Calculated properties

RuCp2 adsorbed on Ru(10-15) was studied in RPBE//rev-vdW-DF2 (remark: the same calculation in rev-vdW-DF2 missed its lab check; some starts fell apart, so it may be short-lived), where its adsorption energy (negative if bound) equals -0.62 eV and its formation energy (against Ru(s), CH4(g) and H2(g)) equals 12.38 eV.
An In atom (bonded to 5 O; 3.47 Å from the defect) at an O vacancy holding two H (charge 0; as two H on metals; the missing O was bonded to 2 In and 1 Ga; nearest metals Ga at 1.8 Å, In at 2.3 Å, In at 2.4 Å, Ga at 3.2 Å and Ga at 3.4 Å) in a-InGaZnO4 at a low density of 5.24 g/cm³ was studied in r2SCAN meta-GGA (remark: not checked against measurements; a learned potential made the glass; with the core hole its sign may differ), where its initial-state In 1s binding-energy shift (relative to its element's mean in the defect-free film) equals 0.35 eV and its initial-state In 1s binding-energy shift (relative to the same atom without the defect) equals 0.07 eV.
o-Hf0.25Zr0.75O2 (Pca2₁, polar) with 4.69% of O sites vacant and uncompensated (stress-free, single Zr24Hf8O61 special quasirandom structure, collective polarization reversal through the Pbcm intermediate with oxygen crossing the cation planes) was studied in DFT-LDA (remark: not checked against measurements), where its switching barrier equals 96.9 meV per formula unit, its energy of the reversed state relative to the start, with the dopants left in place equals 3.1 meV per formula unit and its spontaneous polarization (half the charge switched along c) equals 62.8 μC/cm².
AlN (wurtzite), Mg content 25% and Sn content 25% of cation sites (no applied stress, one SQS realization with cell contents Al24Mg12Sn12N48, uniformly poled (one domain)) was studied in DFT (PBEsol) (remark: the same calculation in r2SCAN+rVV10 missed its lab check), where its piezoelectric constant d33 equals 8.9 pm/V, its piezoelectric constant d31 equals -3.8 pm/V, its piezoelectric constant d15 equals -5.2 pm/V and its piezoelectric constant d33,f of a clamped film (along c) equals 6.16 pm/V.
Within transition-state theory on ωB97M-V//r2SCAN+rVV10, bis(ethylcyclopentadienyl)ruthenium adsorbed on a full inhibitor layer of methanesulfonic acid (bound by MeSO3H + OH* → CH3SO3* + H2O; 0.7 per nm²) on methylated amorphous SiO2 (a model of SiOCH), with 2.8 Si-CH3 and 1.4 OH per nm² (1.45 nm² cell, gas at 10 Pa) (remark: not checked against measurements; one patch of a glass that a learned potential made; the slab may have a lower form; with estimated vibrations) is found to have a log10 of the equilibrium fractional coverage by the intact molecule, ignoring reactions (250 °C) of -7.9.
CO on N's site in free-standing monolayer h-BN was studied in r2SCAN+rVV10 (remark: the conduction band edge is a weakly bound state; such values missed their lab check), where its transition level below conduction band (+1/0) equals 5.47 eV and its transition level below conduction band (0/-1) equals 2.47 eV.
a 4-atom Cu cluster on W(110) (lowest flat-lying form) was studied in r2SCAN+rVV10, where its shortest Cu-Cu distance within the cluster equals 2.54 Å, its shortest distance to a surface W atom equals 2.44 Å, its net Bader charge on the cluster equals -0.86 e, its net Hirshfeld spin moment on the cluster equals 0.0 μB and its adhesion energy against the free cluster frozen in this shape (positive if bound) equals 10.97 eV.
HfCl4 adsorbed on a full inhibitor layer of aniline (bound by aniline + OH* → C6H6N* + H2O; 3.6 per nm²) on wurtzite CoO(0001) with 5.7 bridging OH per nm² (a model of native cobalt oxide) (1.40 nm² periodic slab, gas held at 10 Pa) was studied in transition-state theory on rev-vdW-DF2//r2SCAN+rVV10 (remark: not checked against measurements; this method nearly closes the oxide's gap; with estimated vibrations), where its log10 of the equilibrium fractional coverage by the intact molecule, ignoring reactions (250 °C) equals 0.0.
a free pair of neutral sodium and rhodium atoms (lowest electronic state found, classical scattering, repulsive part of the potential, vs. center-of-mass energy) was studied in scalar-relativistic LDA (remark: not checked against measurements), where its momentum-transfer cross section (at 100 eV) equals 3.29 Å², its momentum-transfer cross section (at 300 eV) equals 1.96 Å², its momentum-transfer cross section (at 1000 eV) equals 0.979 Å² and its momentum-transfer cross section (at 3000 eV) equals 0.464 Å².
splitting of chemisorbed Al(CH3)F2 into adsorbed Al(CH3)F and a fluorine adatom on Al-terminated Al3Ta(110) was studied in RPBE//rev-vdW-DF2 (remark: this method puts whole depositions too far uphill), where its reaction energy (each species adsorbed separately) equals 0.67 eV.
Within r2SCAN meta-GGA, GaN (wurtzite), Zn content 4.17% and Ti content 4.17% of cation sites (no applied stress, one SQS realization with cell contents Ga44Zn2Ti2N48, uniformly poled (one domain)) (remark: not checked against measurements) is found to have an elastic constant C11 of 348 GPa, an elastic constant C12 of 133 GPa, an elastic constant C13 of 99 GPa, an elastic constant C33 of 379 GPa and an elastic constant C44 of 93 GPa.
Within ωB97M-V//ωB97X-D3(BJ), the gas-phase dissociative ionization e⁻ + BF3(py) → BF2(py) + F⁺ + 2 e⁻ (py: pyridine) (remark: not checked against measurements) is found to have a thermochemical threshold energy at 0 K of 23.18 eV.